First-principles data

crystal; space group; system; method; remark; result
amorphous InGaZnO4; -; "O atom (bonded to 1 In, 2 Ga and 1 Zn; 2.72 Å from the defect) at an O vacancy holding one H (charge +1; as H on metal; the missing O was bonded to 2 Ga and 1 Zn; nearest metals Zn at 2.2 Å, Ga at 2.2 Å, Ga at 2.4 Å, Zn at 2.8 Å and Ga at 3.2 Å)"; LAK on r²SCAN geometries; "such values missed their lab check; a learned potential made the glass"; quadrupole coupling C_Q of ¹⁷O 2.89 MHz
quartz (SiO2); P3_221, no. 154; substitutional F impurity at the O site, total magnetic moment 0 μB for q = +1 and 1 μB for q = 0; DD-r²SCAN; "one charge is never the lowest (negative U); one vibration describes it poorly; from an extrapolated curve; such barriers missed their lab check, and real ones can be far lower"; "classical capture barrier from the configuration-coordinate curves (electron capture at charge +1) 0.12 eV; Marcus capture barrier (electron capture at charge +1) 0.01 eV; Marcus capture barrier (hole capture at charge 0) 0.72 eV"
O-site F in amorphous In-Ga mixed oxide ([In]:[Ga] = 2:1); -; original O-site coordination: 1 Ga + 3 In at 1.90, 2.14, 2.20 and 2.43 Å, respectively; DD-PBE0; "a learned potential made the glass; not checked against measurements; one site in one model; includes a lasting rearrangement of the glass"; transition level below conduction band (+1/-1) -1.44 eV
the reaction 1/2 [Ta(CH3O)5]2(g) + 14 AlH(CH3)2(g) → Al3Ta(s) + 5 Al(CH3O)(CH3)2(g) + 6 Al(CH3)3(g) + 7 H2(g); -; -; RPBE//rev-vdW-DF2; this method missed its lab check, putting depositions too far uphill; "electronic reaction energy -7.33 eV; reaction free energy with each gas at 1 bar (200 °C) -8.25 eV; reaction free energy with each gas at 1 bar (300 °C) -8.50 eV; reaction free energy with each gas at 1 bar (400 °C) -8.75 eV"
diamond (C); -; substitutional Gd, under the most favourable growth conditions for the dopant, Δμ_Gd = -1.3 eV and Δμ_C = 0.12 eV relative to the elemental phases; r²SCAN with HSE06 band edges; "not converged with the cell's size; the defect may not keep this charge in a larger cell; an unsure finite-size correction; the guest's 4f shell is frozen; not checked against measurements"; formation energy with Fermi level at valence band top (charge +3) 17.82 eV
decomposition of surface-bound CH3C(CH3)NH to surface-bound CH3C(CH3)N and hydrogen adatom on Mo(321); -; -; optB88-vdW//rev-vdW-DF2; the same calculation in rev-vdW-DF2 missed its lab check; "activation barrier from the adsorbed reactant 0.91 eV; energy of the transition state relative to the gas-phase reactant -1.46 eV"
slab model of the orthorhombic Pca21 HfO2 (001) surface (free-standing, 3 cation layers); -; polar axis along c, 1×2 supercell, 1 O²⁻ transferred from the negative to the positive surface per 52 Å²; one-shot HSE06 on r²SCAN+rVV10 orbitals and geometries; "not checked against measurements; it may have no barrier to the lower form; only metastable; the k-mesh can miss a band edge"; "ionisation energy (polarization's positive face) 8.75 eV; ionisation energy (polarization's negative face) 7.98 eV; electron affinity (polarization's positive face) 3.87 eV; electron affinity (polarization's negative face) 3.10 eV; calculated band gap (counting any surface states) 4.9 eV"
ABC-type thermal ALD of Ru on Ru(0001) (A = RuO4, B = NH3, C = H2); -; doses: 10 Pa for 2 s then 100 Pa for 10 s then 100 Pa for 10 s, with 5 s purges; a mean-field microkinetic model on RPBE//rev-vdW-DF2 (worse than guessing on published processes); "this model missed its lab check; no growth of Ru; that may be false, as this functional puts deposition too far uphill"; "net Ru growth per cycle (100 °C) 0.00 atoms/nm²; net Ru growth per cycle (400 °C) 0.11 atoms/nm²"